DFT results

DFT-r2SCAN run on rhombohedral YOF (R-3m), As on F's site finished: arsenic Bader net charge at a total defect charge of +4 = 1.67 e, arsenic Bader net charge at a total defect charge of +2 = 0.50 e, arsenic Bader net charge at a total defect charge of +1 = 0.00 e, arsenic Bader net charge at a total defect charge of 0 = -0.58 e, arsenic Bader net charge at a total defect charge of -1 = -1.12 e, arsenic Bader net charge at a total defect charge of -2 = -1.62 e
DFT-r2SCAN run on cuprite Cu2O, substitutional As impurity at the O site (As_O) finished: arsenic Bader net charge at a total defect charge of 0 = -0.37 e, arsenic Bader net charge at a total defect charge of -1 = -0.42 e
r²SCAN+rVV10 run on cristobalite-like GeSe2 (I-42d), As on Ge's site finished: arsenic Bader net charge at a total defect charge of +1 = 0.61 e, arsenic Bader net charge at a total defect charge of 0 = 0.59 e, arsenic Bader net charge at a total defect charge of -1 = 0.58 e
r²SCAN+rVV10 run on hexagonal BN, substitutional As impurity at the N site (As_N) finished: arsenic Bader net charge at a total defect charge of 0 = -0.37 e, arsenic Bader net charge at a total defect charge of -1 = -0.41 e